* aqueous reaction H3PO4 + [Al(OH)3(NH2)]⁻ → NH3 + [P(O)(OH)2(OAl(OH)3)]⁻, solutes in molecular (undissociated) form, 1 M in pure water, implicit solvation only: DLPNO-CCSD(T)/CBS//B3LYP-D4 plus ωB97M-V/SMD solvation (remark: checked against only a few measurements) ΔG_rxn at 25 °C -131.7 kJ/mol
* reaction of SiF(NHSiH3)3 with H2O2 in water to give SiH3(NH2) and SiF(OOH)(NHSiH3)2, solutes in molecular (undissociated) form, 1 M in pure water, implicit solvation only: ωB97M-V/C-PCM//B3LYP-D4 (remark: checked against only a few measurements) ΔG_rxn at 25 °C -14.1 kJ/mol
* aqueous-phase reaction of Sc(OH)2(OScF2(H2O))(H2O) with H2O to give ScF2(OH)(H2O) and Sc(OH)3(H2O), solutes in molecular (undissociated) form, 1 M in pure water, implicit solvation only: LC-ωPBE-D3(BJ)/SMD//B3LYP-D4 (remark: checked against only a few measurements) ΔG_rxn at 25 °C 36.9 kJ/mol
* reaction of H2O with GeH2(SiH3)2 in water to give GeH2(OH)(SiH3) and SiH4, solutes in molecular (undissociated) form, 1 M in pure water, implicit solvation only: DLPNO-CCSD(T)/CBS//B3LYP-D4 plus ωB97M-V/SMD solvation (remark: checked against only a few measurements) ΔG_rxn at 25 °C 4.0 kJ/mol
* reaction of CH3C(O)OOH with GeH2(SiH3)2 in water to give CH3COOH and GeH2(SiH3)(OSiH3), solutes in molecular (undissociated) form, 1 M in pure water, implicit solvation only: LC-ωPBE-D3(BJ)/SMD//B3LYP-D4 (remark: checked against only a few measurements) ΔG_rxn at 25 °C -416.1 kJ/mol
* reaction of SiF4 with H2O2 in water to give HF and SiF3(OOH), solutes in molecular (undissociated) form, 1 M in pure water, implicit solvation only: DLPNO-CCSD(T)/CBS//B3LYP-D4 plus ωB97M-V/SMD solvation (remark: checked against only a few measurements; the continuum hydrates HF too weakly) ΔG_rxn at 25 °C 54.2 kJ/mol
* the aqueous reaction H2O + SiF2(OH)2 → HF + SiF(OH)3, undissociated molecules at 1 mol/L in pure water, no explicit solvent: LC-ωPBE-D3(BJ)/SMD//B3LYP-D4 (remark: checked against only a few measurements; the continuum hydrates HF too weakly) ΔG_rxn at 25 °C 27.3 kJ/mol
* transformation of Ti(OH)3(OHf(OH)3) into Hf(OH)4 and Ti(OH)4 by reaction with H2O under aqueous conditions, solutes in molecular (undissociated) form, 1 M in pure water, implicit solvation only: DLPNO-CCSD(T)/CBS//B3LYP-D4 plus ωB97M-V/SMD solvation (remark: checked against only a few measurements) ΔG_rxn at 25 °C 25.1 kJ/mol